First-principles data

Q: What does HSE12s give for a (0001) thin film of trimagnesium dibismuthide (thickness of about 14 Å, with substitution of the outermost Bi by As)?
A: The CBM depth below vacuum is 5.10 eV.

Task: estimate the HISS+SOC result for CsAuSe3(001) (C2/c) (t_film = 7.1 Å).
Answer: CBM depth below vacuum 2.94 eV

Q: What does DFT-r2SCAN give for Cd5STe4(100) (Imm2) (t_film = 9.0 Å)?
A: The CBM depth below vacuum is 3.80 eV.

Task: estimate the DFT-PBEsol result for an atomically thin sheet of GaAlS3.
Answer: CBM depth below vacuum 3.93 eV

Task: estimate the MGGAC result for an atomically thin sheet of Hf2ZrS4Se2 (Cm) (layer count 1) (remark: doubtful).
Answer: CBM depth below vacuum 5.18 eV

Task: estimate the DFT-PBEsol result for YH2Cl(11-20) (P6/mmm) (t_film = 7.6 Å).
Answer: CBM depth below vacuum 3.50 eV

Task: estimate the DFT-PBEsol result for the (100) surface of InAl4Sb5 (I-4) (19.7 Å film).
Answer: CBM depth below vacuum 4.22 eV

Task: estimate the DFT-HSE06 result for Pb4SSeTe2(010) (Cm) (t_film = 11.0 Å).
Answer: CBM depth below vacuum 3.83 eV

Task: estimate the DFT (LDA) result for a (010) thin film of magnesium telluride (thickness of about 14 Å, with substitution of the outermost Te by S).
Answer: CBM depth below vacuum 3.94 eV

Q: What does DFT (LDA) give for the (100) surface of In3Ga2Sb5 (I-4m2) (4.5 Å film)?
A: The CBM depth below vacuum is 4.21 eV.

Task: estimate the DFT-PBEsol result for silver monochloride(100) (P42/mnm) (t_film = 10.6 Å).
Answer: CBM depth below vacuum 4.84 eV
Measurements on AgCl (Fm-3m) find an electron affinity of 3 eV.

Q: What does DFT-PBEsol give for the (11-20) surface of Ba2AuN (R3m) (6.0 Å film)?
A: The CBM depth below vacuum is 2.04 eV.

Q: What does PBEsol+D3 give for In4AlP2Sb3(100) (C2) (t_film = 19.5 Å)?
A: The CBM depth below vacuum is 3.31 eV.

Task: estimate the DFT-PBEsol result for Tl3In2I5(110) (C2/m) (t_film = 9.2 Å).
Answer: CBM depth below vacuum 3.12 eV

Task: estimate the DFT-PBEsol result for GaAl4P2As3(100) (Imm2) (t_film = 7.9 Å).
Answer: CBM depth below vacuum 4.34 eV

Task: estimate the DFT (LDA) result for the (100) surface of Pb3S2Se (Immm) (4.2 Å film).
Answer: CBM depth below vacuum 3.46 eV